First-principles data

isolated neutral Ca–Ir atom pair, lowest state found, head-on (180° c.m. scattering), c.m. energies; scalar-relativistic MP2 (remark: not checked against measurements); distance of closest approach at 300 eV: 0.847 Å
an isolated pair of neutral Ni and Te atoms, lowest electronic state found, head-on collision, by centre-of-mass energy; scalar-relativistic LDA (remark: not checked against measurements); distance of closest approach at 1000 eV: 0.624 Å; distance of closest approach at 3000 eV: 0.4507 Å
isolated neutral Hg–Bi atom pair, lowest state found, head-on (180° c.m. scattering), c.m. energies; scalar-relativistic LDA (remark: not checked against measurements; lacks spin-orbit coupling, which matters here); distance of closest approach at 1 eV: 2.261 Å; distance of closest approach at 3 eV: 2.088 Å; distance of closest approach at 10 eV: 1.853 Å; distance of closest approach at 30 eV: 1.609 Å; distance of closest approach at 100 eV: 1.332 Å
isolated neutral Li–Cd atom pair, lowest state found, head-on (180° c.m. scattering), c.m. energies; scalar-relativistic PBE0 (remark: not checked against measurements); distance of closest approach at 1000 eV: 0.328 Å; distance of closest approach at 3000 eV: 0.1952 Å